crystal  symmetry  functional  remark  maximum atomic magnetic moment μ_max [Bohr magnetons]  saturation magnetic polarisation Js [T]  energy of the lowest non-ferromagnetic order relative to the ferromagnetic state [meV per magnetic atom]
NiNd₂BaO₅  #71  r2SCAN  4f moments left out  1.55  0.00  -79